Simulation summary

Task: estimate the transition-state theory on r2SCAN+rVV10 result for H2 adsorbed on methylated amorphous SiO2 (a model of SiOCH), with 2.8 Si-CH3 and 1.4 OH per nm², carrying the product of O-H* + Ru(dmbd)(CO)3 → O-Ru(CO)3(dmbd·H)* (surface cell area 1.45 nm²) (remark: not checked against measurements; one patch of a glass that a learned potential made; the slab may have a lower form).
Answer: log10 of the prefactor of molecular desorption in s⁻¹ (250 °C) 12.6, log10 of the rate constant of molecular desorption in s⁻¹ (150 °C) 12.8, log10 of the rate constant of molecular desorption in s⁻¹ (250 °C) 12.8, log10 of the rate constant of molecular desorption in s⁻¹ (350 °C) 12.7 and log10 of the rate constant of molecular desorption in s⁻¹ (450 °C) 12.7